DFT results

With r²SCAN, we obtain for Li2Fe3Ni9P7 [P-6] a formation enthalpy of -0.60 eV/atom. With r2SCAN+rVV10, we obtain for ZnTaO<sub>3</sub>F [#7] a formation enthalpy of -2.76 eV/atom. With r2SCAN+rVV10, we obtain for Rb<sub>4</sub>RuH<sub>6</sub> [#229] a formation enthalpy of -0.20 eV/atom. With r²SCAN, we obtain for Pd<sub>2</sub>ZrSn [#225] a formation enthalpy of -0.75 eV/atom. Calculations on KLaFe<sub>4</sub>O<sub>8</sub> [#162] with r2SCAN+U yield a formation enthalpy of -2.11 eV/atom. With r²SCAN, we obtain for CoOsSbO<sub>6</sub> [#102] a formation enthalpy of -1.31 eV/atom. With r²SCAN, we obtain for AgMo<sub>6</sub>S<sub>8</sub> Chevrel phase a formation enthalpy of -0.75 eV/atom. With r²SCAN, we obtain for CsAuF4 [Immm] a formation enthalpy of -1.97 eV/atom. Calculations on FePd2Te2 [Ibam] with r²SCAN yield a formation enthalpy of -0.23 eV/atom. With r2SCAN+D3, we obtain for GaAlSb<sub>2</sub>Se<sub>6</sub> [#31] a formation enthalpy of -0.54 eV/atom. Calculations on Ti<sub>2</sub>AlC MAX phase with r²SCAN yield a formation enthalpy of -0.79 eV/atom. Calculations on PbCuO<sub>2</sub> [#129] with r2SCAN+rVV10 yield a formation enthalpy of -0.89 eV/atom. Calculations on CaBi<sub>2</sub>Te<sub>4</sub> [#166] with r2SCAN+rVV10 yield a formation enthalpy of -0.72 eV/atom. With r²SCAN, we obtain for CaNi<sub>4</sub>In [#216] a formation enthalpy of -0.17 eV/atom. Calculations on HfCuSiAs [P4/nmm] with r²SCAN yield a formation enthalpy of -0.59 eV/atom. With r²SCAN, we obtain for Ba<sub>2</sub>CoPtO<sub>6</sub> [#164] a formation enthalpy of -1.86 eV/atom. Experiment gives NaReO4 (I41/a) a formation enthalpy of -1057.1 kJ/mol (298 K). With r2SCAN+rVV10, we obtain for NaReO<sub>4</sub> [#88] a formation enthalpy of -2.00 eV/atom. Calculations on KV3Te3 [P-6] with GGA-PBEsol yield a formation enthalpy of -0.47 eV/atom. With r2SCAN+rVV10, we obtain for Tl₂AgGaF₆ [R3̄] a formation enthalpy of -2.25 eV/atom. Calculations on double perovskite Sr<sub>2</sub>ZnMoO<sub>6</sub> [#87] with r2SCANh yield a formation enthalpy of -2.58 eV/atom. With r²SCAN, we obtain for NaBaN [#189] a formation enthalpy of -0.16 eV/atom. Calculations on Cd<sub>2</sub>MnUO<sub>6</sub> [#146] with r2SCAN+U yield a formation enthalpy of -2.31 eV/atom. Calculations on CaZrO<sub>2</sub> [#194] with r2SCANh yield a formation enthalpy of -2.98 eV/atom. Calculations on ZrOSe [Pnma] with GGA-PBE yield a formation enthalpy of -2.26 eV/atom. Calculations on CsAlO<sub>2</sub> [#227] with GGA-PBE yield a formation enthalpy of -2.49 eV/atom. With GGA-PBE, we obtain for Tl<sub>2</sub>LaBr<sub>5</sub> [#55] a formation enthalpy of -1.44 eV/atom. With GGA-PBE, we obtain for FeRuSb [#216] a formation enthalpy of 0.09 eV/atom. With r²SCAN, we obtain for Cs<sub>2</sub>RbCrF<sub>6</sub> [#225] a formation enthalpy of -3.15 eV/atom. Calculations on Li<sub>2</sub>Mn<sub>2</sub>OS<sub>2</sub> [#139] with r²SCAN yield a formation enthalpy of -1.44 eV/atom. With r²SCAN, we obtain for Mg<sub>5</sub>Mn<sub>2</sub>O<sub>7</sub> [#139] a formation enthalpy of -2.63 eV/atom. With PBE0, we obtain for LiFeCr<sub>2</sub>O<sub>8</sub> [#81] a formation enthalpy of -1.59 eV/atom. With r2SCAN+U, we obtain for NiV2O6 [P-1] a formation enthalpy of -2.11 eV/atom.